Calculated properties

formula  space group  system  theory  result
AlPS4  P-42c  -  HSE06  net spin moment 0.00 Bohr magnetons per atom
Cu4Cs2Te3S12  R3  -  r2SCAN+rVV10  theoretical density 3.50 g/cm3; formation energy with respect to competing phases 151 meV atom⁻¹; energy of cohesion 3.20 eV/atom
TiScN2  P63/mmc  (10-13) surface  r²SCAN  surface energy 2.15 J m⁻²
Mo2Hf3Si4  P212121  -  r²SCAN  net spin moment 0.00 Bohr magnetons per atom